When Ba2 I2 Mg1 S2 in I4/mmm is calculated with vdW-DF3-opt1 (remark: doubtful: it includes the strain energy of another functional's geometry), the ΔH_f is -2.08 eV/atom.
When Au2 Cu5 Pd4 in C2/m is calculated with GGA-PBEsol, the ΔH_f is -0.09 eV/atom.
When Al2 As1 In1 P2 in Cm is calculated with r²SCAN, the ΔH_f is -0.59 eV/atom.
When Pt1 Rh2 in P-3m1 is calculated with r²SCAN, the ΔH_f is -0.01 eV/atom.
We ran SevenNet-l3i5 (machine-learned potential) on Hf2SiGeO8 in I-4m2 and found that its ΔH_f is -2.89 eV/atom.
When Al2 Co2 Lu1 Ni2 Y1 Zr2 in Pmm2 is calculated with MACE-MPA-0 (machine-learned potential), the ΔH_f is -0.48 eV/atom.
When Ti5Ru4Rh in P4/mmm is calculated with r²SCAN, the ΔH_f is -0.84 eV/atom.
We ran PET-OMat-S (machine-learned potential) on Ag1 Pt4 in C2/m and found that its ΔH_f is 0.00 eV/atom.